DFT results

1. MoCl5/Ti(0001), clean surface, coverage 0.84 per nm², intact: r²SCAN+rVV10 (remark: the slab's magnetism is unchecked; the slab's magnetism is probably much exaggerated; at best metastable, as a reacted form is lower in r2SCAN+rVV10) shortest bond from adsorbate Mo to surface Ti 2.55 Å, shortest bond from adsorbate Cl to surface Ti 2.48 Å, largest change in Mo-Cl bond length on adsorption 0.253 Å